Q: What does HSE06 give for a two-dimensional (2D) nanosheet of GdTe₃?
A: The density of states within about 0.4 eV of the Fermi energy is 0.180 states/eV per atom and the maximum site-projected spin moment is 7.091 Bohr magnetons.

Q: What does rVV10 give for a neutral tellurium interstitial (Teᵢ) in As₂Te₅ [#12] (35-atom cell)?
A: The density of states within about 0.4 eV of the Fermi energy is 0.316 states/eV per atom.